Formula	System	Functional	Remark	net Co gain per ALD cycle at a substrate temperature of 100 °C [atoms/nm²]	net Si gain per ALD cycle at a substrate temperature of 100 °C [atoms/nm²]	net Co gain per ALD cycle at a substrate temperature of 200 °C [atoms/nm²]	net Si gain per ALD cycle at a substrate temperature of 200 °C [atoms/nm²]	net Co gain per ALD cycle at a substrate temperature of 300 °C [atoms/nm²]	net Si gain per ALD cycle at a substrate temperature of 300 °C [atoms/nm²]
thermal ALD of CoSi2 on Co/Si-terminated CoSi2(110) from Co(iPr-amd)2, then SiCl4, then H2	doses: 10 Pa for 2 s then 100 Pa for 10 s then 100 Pa for 10 s, with 5 s purges, iPr-amd: N,N'-diisopropylacetamidinate	a mean-field microkinetic model on RPBE//rev-vdW-DF2 (worse than guessing on published processes)	this model missed its lab check; the precursor already loosens a ligand as it lands; the model has no sink for the precursor's carbon, so any that stays limits growth; some by-products' volatility is assumed; the precursor may be bound too weakly, as this method favours another spin; no growth of CoSi2; that may be false, as this functional puts deposition too far uphill	0.00	0.00	0.00	0.00	0.00	0.00